With DD-PBE0 on HSE06 geometries, we obtain for Fe on Y's site in cubic Y2O3 [Ia-3] (charge +2, spin 3/2, on the Y site with 6 O at a mean 2.28 Å, about S6 symmetry, nucleus: Fe with 6 O at 1.94 Å, part of the defect and with the most spin) (remark: transition-metal guests' couplings missed their lab check; the orbital term is left out, and may be large) an isotropic ⁵⁷Fe hyperfine coupling a of -14.1 MHz and an axial ⁵⁷Fe hyperfine coupling b (A∥ = a + 2b) of 0.47 MHz.